Q: What does r²SCAN give for one calcium and one zirconium atom with their lattice sites swapped in Zr7Ca2O16 (No. 148) (charge: 0)?
A: The energy cost of swapping two nearby atoms is 1.45 eV.

Q: What does r2SCAN+rVV10 give for one aluminum and one lanthanum atom with their lattice sites swapped in antiperovskite AlLa3N (charge: 0)?
A: The energy cost of swapping two nearby atoms is 3.74 eV.

Task: estimate the r²SCAN result for one nickel and one scandium atom with their lattice sites swapped in Ni5Sc (No. 191) (charge: 0).
Answer: energy cost of swapping two nearby atoms 2.18 eV

Task: estimate the r²SCAN result for O and P on each other's sites in alpha-Cu2P2O7 (C2/c) (charge: 0) (remark: ends as another defect, in which an exchanged atom lies far from the site that it was given).
Answer: energy cost of swapping two nearby atoms 10.91 eV

Q: What does r²SCAN give for one boron and one zinc atom with their lattice sites swapped in Zn2Ba2B6O13 (No. 2) (charge: 0) (remark: ends as another defect, in which an exchanged atom lies far from the site that it was given)?
A: The energy cost of swapping two nearby atoms is 1.54 eV.

Q: What does r2SCAN+rVV10 give for one germanium and one antimony atom with their lattice sites swapped in hexagonal Ge2Sb2Te5 (charge: 0)?
A: The energy cost of swapping two nearby atoms is 0.06 eV.

Q: What does r²SCAN give for one scandium and one titanium atom with their lattice sites swapped in TiSc5N6 (No. 12) (charge: 0)?
A: The energy cost of swapping two nearby atoms is 0.04 eV.

Q: What does r²SCAN give for one titanium and one zinc atom with their lattice sites swapped in ilmenite-type TiZnO3 (charge: 0)?
A: The energy cost of swapping two nearby atoms is 0.99 eV.

Task: estimate the r²SCAN result for one aluminum and one zirconium atom with their lattice sites swapped in Al4Zr5 (No. 193) (charge: 0).
Answer: energy cost of swapping two nearby atoms 1.40 eV

Q: What does r2SCAN+rVV10 give for one cadmium and one zinc atom with their lattice sites swapped in ordered Cd0.5Zn0.5Te (No. 115) (charge: 0)?
A: The energy cost of swapping two nearby atoms is -0.05 eV.

Task: estimate the r2SCAN+rVV10 result for one sodium and one selenium atom with their lattice sites swapped in Na2Se2 (No. 194) (charge: 0).
Answer: energy cost of swapping two nearby atoms 3.08 eV

Q: What does r²SCAN give for one hafnium and one vanadium atom with their lattice sites swapped in V2HfO7 (No. 205) (charge: 0)?
A: The energy cost of swapping two nearby atoms is 2.74 eV.

Q: What does r2SCAN+rVV10 give for one barium and one yttrium atom with their lattice sites swapped in Y2BaS4 (No. 62) (charge: 0)?
A: The energy cost of swapping two nearby atoms is 2.20 eV.

Q: What does r²SCAN give for one holmium and one ruthenium atom with their lattice sites swapped in RuHoBa2O6 (No. 225) (charge: 0)?
A: The energy cost of swapping two nearby atoms is 3.03 eV.

Q: What does r²SCAN give for one silver and one boron atom with their lattice sites swapped in Ag2B2SeS3 (No. 5) (charge: 0) (remark: ends as another defect, in which an exchanged atom lies far from the site that it was given)?
A: The energy cost of swapping two nearby atoms is 2.74 eV.

Task: estimate the r2SCAN+rVV10 result for one tin and one tellurium atom with their lattice sites swapped in SnTe (No. 62) (charge: 0).
Answer: energy cost of swapping two nearby atoms 2.02 eV